Q: What does r2SCAN+U give for Li3V2O4F2 (P21/m)?
A: The hole mass along the a-axis is 1.1 mₑ and the effective mass of holes in the b direction is 2.8 mₑ.

Task: estimate the r2SCAN result for Sr2CdZnO2S2 (P3m1).
Answer: hole effective mass mh* in the (001) plane 0.93 mₑ and mh* along c 12 mₑ

Q: What does r2SCAN+rVV10 give for Tl2IBr3 (Ibam)?
A: The mh* along c is 0.87 mₑ, the hole mass along the a-axis is 0.97 mₑ and the effective mass of holes in the b direction is 1.5 mₑ.

Task: estimate the r2SCAN+rVV10 result for Rb2TcOCl5 (I4mm).
Answer: hole effective mass mh* in the (001) plane 1.9 mₑ

Q: What does r2SCAN give for CdZn(SCN)4 (I-4)?
A: The hole effective mass mh* in the (001) plane is 13 mₑ and the mh* along c is 6.8 mₑ.

Task: estimate the r2SCAN result for SrZnOSe (Pnma).
Answer: effective mass of holes in the b direction 0.29 mₑ, mh* along c 1.4 mₑ and hole mass along the a-axis 3.1 mₑ

Task: estimate the r2SCAN+rVV10 result for CuSbS2 (P-1).
Answer: mh* at 15° from [111] 0.62 mₑ, mh* at 20° from [01−1] 0.72 mₑ and mh* at 13° from [1−1−1] 2.5 mₑ

Q: What does r2SCAN give for Li2Cr2O7·2H2O (C2/c)?
A: The effective mass of holes in the b direction is 6.9 mₑ, the hole mass along the a-axis is 7.6 mₑ and the effective mass of holes along c* is 20 mₑ.

Task: estimate the r2SCAN result for K2NiCr2Se6 (C2/m).
Answer: effective mass of holes in the b direction 0.50 mₑ, hole mass along the a-axis 0.85 mₑ and effective mass of holes along c* 24 mₑ

Q: What does r2SCAN give for Na2AgTiF8 (Cmmm)?
A: The hole mass along the a-axis is 8.9 mₑ and the mh* along c is 24 mₑ.

Task: estimate the r2SCAN+rVV10 result for C12H8MnN10 (P-1).
Answer: hole mass along the a-axis 15 mₑ

Task: estimate the r2SCAN result for CsPa(PO4)2 (P-3).
Answer: hole effective mass mh* in the (001) plane 4.2 mₑ and mh* along c 5.8 mₑ

Task: estimate the r2SCAN+rVV10 result for InSbSe3 (Cmc2_1).
Answer: hole mass along the a-axis 0.32 mₑ, mh* along c 0.39 mₑ and effective mass of holes in the b direction 1.4 mₑ

Q: What does r2SCAN+rVV10 give for CdAl2Br6Cl2 (P-3)?
A: The hole effective mass mh* in the (001) plane is 7.6 mₑ and the mh* along c is 4.4 mₑ.

Task: estimate the r2SCAN result for KPuTiO5 (C2/c).
Answer: hole effective mass at 7° from the c axis 1.7 mₑ, hole effective mass at 7° from the normal to the bc plane 6.7 mₑ and effective mass of holes in the b direction 8.4 mₑ

Q: What does r2SCAN give for In(SeO4)F (C2/m)?
A: The effective mass of holes in the b direction is 3.2 mₑ, the effective hole mass mh parallel to [101] is 5.5 mₑ and the mh* at 2° from [10−1] is 8.3 mₑ.